| Formula | System | Theory | Remark | Bader effective charge of iridium in the ground state [e] | Bader charge on core-ionised Ir, counting the hole's positive charge [e] | Spread of the Ir 4f7/2 initial-state shifts across like atoms (highest minus lowest) [eV] |
|---|---|---|---|---|---|---|
| Ir(111) (clean surface) | surface Ir atom (bonded to 9 Ir, and to Cl of the adsorbate; level with the adsorbate-free surface's top heavy atom; one of 4 alike) beside reacted SiCl4 (split into Cl3Si (on Ir) and Cl (on Ir)), surface coverage 0.98 nm⁻² | r2SCAN on r2SCAN+rVV10 geometries | other products may be lower | 0.05 | -0.11 | 0.10 |